Calculated properties

Q: What does HSE06 on r2SCAN geometries give for a Ga atom (neighbours O at 1.87, 1.90, 1.96, 1.96 and 2.02 Å; nearest metal In at 2.95 Å; 4.26 Å from the defect) at interstitial H (charge 0; as H on metal; nearest metals Zn at 1.8 Å, Ga at 2.7 Å, Zn at 2.8 Å, Ga at 3.1 Å and Ga at 3.2 Å) in amorphous InGaZnO4 (cooled at 3 K/ps) (remark: a learned potential made the glass; this form is never the stable one in HSE06)?
A: The spin-up minus spin-down s-electron count in the atomic PAW sphere is 0.000 electrons, the p-projected spin density integrated over the atomic PAW sphere is 0.002 electrons and the d-orbital spin population in the atom's PAW sphere is 0.001 electrons.

Q: What does DFT (r2SCAN) give for a complex of K in an interstitial position and O-site C in α-quartz silicon(IV) oxide (charge -1, C1 symmetry, atom: the defect's C, with 3 Si as neighbours)?
A: The highest single-atom vibrational wavenumber with all other atoms frozen is 1033 cm-1, the Einstein wavenumber along the intermediate principal axis (all other atoms fixed) is 942 cm-1 and the Einstein wavenumber along the softest principal axis (all other atoms fixed) is 399 cm-1.

Task: estimate the optB88-vdW//r2SCAN+rVV10 result for the reaction [C2H5S]* + HfCl4 → Cl* + [C2H5S]HfCl3 at a full inhibitor layer of diethyl disulfide (bound by Et2S2 → 2 C2H5S*; 2.5 per nm²) on bare ruthenium(0001) (1.57 nm² periodic slab model) (remark: not checked against measurements).
Answer: reaction energy including product desorption, relative to the separated reactants 1.13 eV

Q: What does transition-state theory on r2SCAN+rVV10 give for dichlorobis(cyclopentadienyl)hafnium adsorbed on amorphous HfO2 with 6.7 OH/nm² (supercell area 1.19 nm², p_gas = 10 Pa) (remark: not checked against measurements; one patch of a glass that a learned potential made)?
A: The common logarithm of the fraction of sites occupied by the intact molecule at equilibrium at 250 °C, disregarding reactions is -1.7.